{"compound": "In7OsV8O32", "space_group": "C2/m", "method": "HSE06", "calculated band gap [eV]": 1.60}
{"compound": "rhombohedral Ta4C2N", "space_group": "R-3m", "system": "dilute limit of Mg doping", "method": "r2SCAN", "heat of solution of Mg [eV]": -0.94, "heat of solution of Mg at saturation [eV]": -0.02, "change of volume by one atom of Mg [Å³]": -1.6}
{"compound": "monoclinic Ag2HgSe2", "space_group": "P21/c", "method": "HSE06", "calculated least direct gap [eV]": 0.88, "calculated band gap with spin-orbit coupling [eV]": 0.88}
{"compound": "Cu2In2Te3S", "space_group": "C2", "system": "interstitial Ni", "method": "the study of a defect (r2SCAN+rVV10, against HSE06's band edges)", "defect's formation energy in mid-gap, under the growth that favours it [eV]": 1.52, "interstitial's formation energy in mid-gap, from its element [eV]": 1.41}
{"compound": "trigonal ordered Mg0.125Zn0.875O", "space_group": "P3m1", "method": "r2SCAN", "flatness of the equilibrium shape": 1, "share of the equilibrium shape on its main form of face [%]": 42, "mean surface energy of the equilibrium shape [J/m²]": 1.34}
{"compound": "tetragonal Nb4N5", "space_group": "I4/m", "system": "interstitial F (F_i)", "method": "r2SCAN", "binding energy of one added F atom [eV]": 0.03, "volume that one added F atom takes up [Å³]": 6.9, "change of the cell's net moment with one F atom added [μB]": 0.00}
{"compound": "LN-type zinc metastannate", "system": "temperature: 300, carriers: electrons, doping: 19", "method": "r2SCAN", "mobility of electrons at 300 K by AMSET along the second-best axis [cm²/(V s)]": 192, "share of polar phonons in the pure crystal's scattering of electrons at 300 K [%]": 95, "rate at which polar phonons scatter electrons in the pure crystal at 300 K [per ps]": 36.9, "mobility with 10¹⁹ electrons per cm³ at 300 K by AMSET [cm²/(V s)]": 183, "conductivity with 10¹⁹ electrons per cm³ at 300 K by AMSET [S/cm]": 293, "peak power factor with electrons at 300 K by AMSET along the best axis [μW/(cm K²)]": 3.2}
{"compound": "orthorhombic Cu2MgSiSe2S2(010)", "space_group": "Pmn21", "method": "HSE06, as a correction to r2SCAN+rVV10", "ionisation energy by HSE06 at the most stable face [eV]": 5.85, "electron affinity by HSE06 [eV]": 3.09}
{"compound": "tetragonal Zr2GeAsTe2", "space_group": "P-4m2", "method": "r2SCAN+rVV10", "elongation of the equilibrium shape": 1, "flatness of the equilibrium shape": 4.85, "share of the equilibrium shape on its main form of face [%]": 68, "mean surface energy of the equilibrium shape [J/m²]": 0.47, "formation energy of a 5 nm particle [eV per atom]": -0.847, "sphericity of the equilibrium shape": 0.63}
{"compound": "orthorhombic Sr2CdP2", "space_group": "Cmc21", "method": "r2SCAN+rVV10", "formation energy [eV per atom]": -1.10}
{"compound": "tetragonal Zn2GeS4", "space_group": "I-42m", "method": "HSE06", "calculated band gap [eV]": 3.61}
{"compound": "cubic Rh7Sb", "space_group": "Fm-3m", "method": "r2SCAN", "spin polarisation of the current, negative for the minority spin [%]": 0.00, "lowest plasma frequency of any direction [eV]": 5.61, "highest plasma frequency of any direction [eV]": 5.61, "resistivity times mean free path [10⁻¹⁶ Ω m²]": 6.9, "resistivity times mean free path, along the best axis [10⁻¹⁶ Ω m²]": 6.9, "resistivity times mean free path, along the worst axis [10⁻¹⁶ Ω m²]": 6.9}
{"compound": "trigonal CoAs2O6", "space_group": "P-31m", "method": "r2SCAN+rVV10", "shear modulus [GPa]": 89, "Young's modulus [GPa]": 229}
{"compound": "orthorhombic TiV2Mo(011)", "space_group": "Immm", "method": "r2SCAN", "surface energy [J/m²]": 2.47}
{"compound": "monoclinic Bi2(SeO3)3 (bismuth selenite)", "space_group": "P21/c", "method": "HSE06", "calculated band gap [eV]": 4.78}
{"compound": "orthorhombic Mn2FeGe3", "space_group": "Cmmm", "method": "r2SCAN", "density [g/cm³]": 7.14, "energy above competing phases [meV/atom]": 54, "cohesive energy [eV/atom]": 3.87, "states at Fermi level [per eV per atom]": 0.38}
{"compound": "FeB-type LaSi", "space_group": "Pnma", "method": "r2SCAN+rVV10", "formation energy [eV per atom]": -0.82, "lab value": "formation enthalpy -130 kJ/mol, or -0.65 eV/atom (298 K)"}
{"compound": "rhombohedral Li4CuAgGe2", "space_group": "R-3m", "method": "r2SCAN+rVV10", "formation energy [eV per atom]": -0.30}
{"compound": "orthorhombic DyNiGe2(110)", "space_group": "Cmcm", "system": "spin polarization neglected", "method": "r2SCAN", "surface energy [J/m²]": 1.20}
{"compound": "orthorhombic TlFeO3", "space_group": "Pnma", "method": "r2SCAN+U", "largest atomic moment [μB]": 3.96, "magnetisation [T]": 0.00, "lead of parallel spins over the best other order [meV per magnetic atom]": -189}
{"compound": "Ba3BiAs4", "space_group": "Immm", "system": "(112) surface", "method": "r2SCAN+rVV10", "surface energy [J/m²]": 0.58}
{"compound": "rhombohedral Ni2FeSbO6", "space_group": "R3", "system": "neutral Fe vacancy defect (VFe), Fe-rich growth conditions", "method": "r2SCAN+U", "formation energy [eV]": 7.62}
{"compound": "monoclinic Cu2ZnSiS4 (copper zinc silicon sulfide)", "space_group": "Pc", "method": "a search for surface states (r2SCAN+rVV10)", "calculated reach of empty surface states into the gap [eV]": 0.00, "calculated reach of filled surface states into the gap [eV]": 0.12, "calculated part of the gap that surface states fill [eV]": 0.12}
{"compound": "MnAu", "space_group": "P4/mmm", "system": "(110) surface", "method": "r2SCAN", "surface energy [J/m²]": 1.17}
{"compound": "hexagonal CaLa3AlS7(11-21)", "space_group": "P63", "method": "r2SCAN", "surface energy [J/m²]": 0.72}
{"compound": "trigonal SrGe4O9", "space_group": "P321", "method": "HSE06", "calculated least direct gap [eV]": 5.21}
{"compound": "orthorhombic CaV2O4", "space_group": "Fddd", "method": "r2SCAN+U", "free energy of adsorbed OH [eV]": -0.62, "overpotential of oxygen evolution [V]": 1.56, "free energy of the step from OH to O [eV]": 0.20}
{"compound": "orthorhombic C2N2 (cyanogen)", "space_group": "Pbca", "method": "r2SCAN+rVV10", "formation energy [eV per atom]": 0.72}
{"compound": "perovskite YTiO3(100)", "method": "r2SCAN", "remark": "on (100), next to Ti and Y", "energy of H2's fragments side by side in r2SCAN [eV]": -1.73}
{"compound": "AgAsS2", "space_group": "R-3", "method": "derived from a search for surface states (r2SCAN+rVV10)", "remark": "may differ on a face or cut of like energy", "share of the crystal's semilocal gap that the face keeps [%]": 88}
{"compound": "Ti2V2C3", "space_group": "R-3m", "method": "r2SCAN+rVV10", "volume [Å³ per atom]": 10.4}
{"compound": "cubic Ti4Zn2N", "space_group": "Fd-3m", "method": "r2SCAN+rVV10", "volume [Å³ per atom]": 13.7}